Calculated properties

[r²SCAN] Ni4Pt2Ge (nickel platinum germanide) in P1: total magnetic moment per atom = 0.35 μB per atom
[r2SCAN+U] Ca2CrVO7 (calcium chromium vanadium oxide) in Cm: total magnetic moment per atom = 0.09 μB per atom